monoclinic FeKS₂ [C2, monoclinic] | r2SCAN meta-GGA | formation energy: -0.92 eV per atom
cubic GaTc₂U [Fm3̄m, cubic] | DFT (PBE) | formation energy: -0.13 eV per atom
cubic ordered Cs₀.₂₅Rb₀.₇₅Cl [Im3̄m, cubic] | PBE0 | formation energy: -2.04 eV per atom
monoclinic Y₄CI₅ [C2/m, monoclinic] | r²SCAN+rVV10 | formation energy: -1.32 eV per atom